Simulation summary

the aqueous conversion of [WO3(H2SiO4)]²⁻ (distorted trigonal bipyramidal, singlet, ligand bound by 2 O, protonated at O ×2) to [WO2(H3SiO4)(OH)3]²⁻ (octahedral, singlet, ligand bound by 1 O, protonated at O ×3) (balanced by liquid water; ligand, in any protonation state: silicate) was studied in r2SCAN-D4/SMD//B3LYP-D4 with no outer waters (remark: not checked against measurements), where its ΔG° at 25 °C equals 2.5 kJ/mol.
Within PBE0-D3(BJ)/SMD//B3LYP-D4 with no outer waters, the aqueous conversion of [WO(O2)2(H2O)2] (distorted pentagonal bipyramidal, singlet, ligand bound by 4 O) to [WO(HO2)(O2)(OH)(H2O)2] (pentagonal bipyramidal, singlet, ligand bound by 3 O, protonated at O) (balanced by liquid water; ligand, in any protonation state: peroxide) (remark: not checked against measurements) is found to have a ΔG° at 25 °C of 25.5 kJ/mol.
Within r2SCAN-D4/SMD//B3LYP-D4 with no outer waters, the aqueous conversion of [Ni(C5H10NO2S)(H2O)3]⁺ (octahedral, triplet, ligand bound by 1 amine N, 1 carboxyl O and 1 thioether S) to [Ni(C5H10NO2S)(H2O)2]⁺ (square pyramidal, triplet, ligand bound by 1 amine N, 1 carboxyl O and 1 thioether S) (balanced by liquid water; ligand, in any protonation state: L-methioninate) (remark: not checked against measurements) is found to have a ΔG° at 25 °C of 21.8 kJ/mol.
Within PBE0-D3(BJ)/SMD//B3LYP-D4 with no outer waters, the aqueous conversion of [MoF4(H2O)2] (octahedral, triplet) to [MoF4(H2O)2] (octahedral, singlet) (remark: not checked against measurements; a structure keeps a stray imaginary mode) is found to have a ΔG° at 25 °C of 85.0 kJ/mol.
the aqueous conversion of [La(NH3)(OH)(H2O)7]²⁺ (tricapped trigonal prismatic, singlet) to [La(NH3)(OH)(H2O)6]²⁺ (square antiprismatic, singlet) (balanced by liquid water) was studied in PBE0-D3(BJ)/SMD//B3LYP-D4 with no outer waters (remark: not checked against measurements), where its ΔG° at 25 °C equals -10.9 kJ/mol.
Within r2SCAN-D4/SMD//B3LYP-D4 with no outer waters, the aqueous conversion of [Ta(H3SiO4)2(OH)3(H2O)] (distorted octahedral, singlet, ligand bound by 2 O, protonated at O ×6) to [Ta(H3SiO4)2(OH)3] (trigonal bipyramidal, singlet, ligand bound by 2 O, protonated at O ×6) (balanced by liquid water; ligand, in any protonation state: silicate) (remark: not checked against measurements) is found to have a ΔG° at 25 °C of 25.1 kJ/mol.
the aqueous conversion of [Ca(C6H5O7)(H2O)5]⁻ (square antiprismatic, singlet, ligand bound by 1 alcohol OH and 2 carboxyl O, protonated at coordinated alcohol O) to [Ca(C6H5O7)(H2O)4]⁻ (capped trigonal prismatic, singlet, ligand bound by 1 alcohol OH and 2 carboxyl O, protonated at coordinated alcohol O) (balanced by liquid water; ligand, in any protonation state: citrate) was studied in ωB97M-V/SMD//B3LYP-D4 with 12 explicit outer waters and a learned potential's vibrations (remark: not checked against measurements; unsure by about 10 kJ/mol), where its ΔG° at 25 °C equals 1.0 kJ/mol.
the conversion of singlet octahedral [TiF$_5$(H$_2$O)]⁻ to singlet trigonal bipyramidal [TiF$_5$]⁻ in aqueous solution (balancing H2O in the liquid state) was studied in LC-ωPBE-D3(BJ)/SMD//B3LYP-D4 with no outer waters (remark: not checked against measurements), where its ΔG° at 25 °C equals 5.4 kJ/mol.
Within LC-ωPBE-D3(BJ)/SMD//B3LYP-D4 with no outer waters, the aqueous conversion of [Cd(C5H7O2)(H2O)5]⁺ (pentagonal bipyramidal, singlet, ligand bound by 2 carbonyl O) to [Cd(C5H7O2)(H2O)3]⁺ (trigonal bipyramidal, singlet, ligand bound by 2 carbonyl O) (balanced by liquid water; ligand, in any protonation state: acetylacetonate) (remark: not checked against measurements) is found to have a ΔG° at 25 °C of -21.3 kJ/mol.
the aqueous conversion of [Ce(NH2O)(H2O)6]²⁺ (distorted dodecahedral, doublet, ligand bound by 1 O on N and 1 amine N) to [Ce(NH2O)(H2O)7]²⁺ (capped square antiprismatic, doublet, ligand bound by 1 O on N and 1 amine N) (balanced by liquid water; ligand, in any protonation state: hydroxylamine) was studied in PBE0-D3(BJ)/SMD//B3LYP-D4 with no outer waters (remark: not checked against measurements), where its ΔG° at 25 °C equals 5.2 kJ/mol.
the aqueous conversion of [Pb(NO3)(OH)(H2O)2] (roughly square pyramidal, singlet, ligand bound by 2 O) to [Pb(NO3)(OH)(H2O)] (seesaw, singlet, ligand bound by 2 O) (balanced by liquid water; ligand, in any protonation state: nitrate) was studied in PBE0-D3(BJ)/SMD//B3LYP-D4 with no outer waters (remark: not checked against measurements), where its ΔG° at 25 °C equals -7.2 kJ/mol.
the aqueous conversion of [Cu(C4H13N3)(H2O)]⁺ (roughly tetrahedral, singlet, ligand bound by 3 amine N) to [Cu(C4H13N3)]⁺ (T-shaped, singlet, ligand bound by 3 amine N) (balanced by liquid water; ligand, in any protonation state: diethylenetriamine) was studied in r2SCAN-D4/SMD//B3LYP-D4 with no outer waters (remark: not checked against measurements), where its ΔG° at 25 °C equals -8.4 kJ/mol.